DFT results

r2SCAN+D4 run on ZrCl4 (I4_1/amd, no. 141) finished: mass per unit volume = 3.41 g/cc [expt.: ZrCl4 (P2/c): density 2.8 g/cm³ (specific gravity)]
DFT-r2SCAN run on KCO2(NO3) (P1, no. 1) finished: mass per unit volume = 1.88 g/cc, E_coh = 4.58 eV atom⁻¹
DFT-r2SCAN run on AuZn2 (Fd-3m, no. 227) finished: mass per unit volume = 12.19 g/cc, E_coh = 2.20 eV atom⁻¹, electronic DOS g(EF) = 0.161 per eV per atom
r2SCAN+rVV10 run on RbSrI3 (R-3c, no. 167) finished: mass per unit volume = 3.83 g/cc, E_compound − E_competing phases = 48 meV per atom, E_coh = 3.25 eV atom⁻¹
DFT-r2SCAN run on ZrBeGe (P6_3/mmc, no. 194) finished: mass per unit volume = 6.32 g/cc, electronic DOS g(EF) = 0.12 per eV per atom
r2SCAN+rVV10 run on RbTh2Se6 (Immm) finished: mass per unit volume = 6.42 g/cc, E_compound − E_competing phases = -31 meV per atom, E_coh = 5.00 eV atom⁻¹, electronic DOS g(EF) = 0.08 per eV per atom
DFT-r2SCAN run on Cu3Sn (Pnma, no. 62) finished: mass per unit volume = 8.78 g/cc, E_compound − E_competing phases = 72 meV per atom, E_coh = 3.65 eV atom⁻¹, electronic DOS g(EF) = 0.24 per eV per atom [expt.: Cu3Sn (phase not stated): density 8.9 g/cm³ (298 K)]
r2SCAN+rVV10 run on Ca3Tl5 (Cmcm, no. 63) finished: mass per unit volume = 8.50 g/cc, E_compound − E_competing phases = -2 meV per atom, E_coh = 2.72 eV atom⁻¹, electronic DOS g(EF) = 0.39 per eV per atom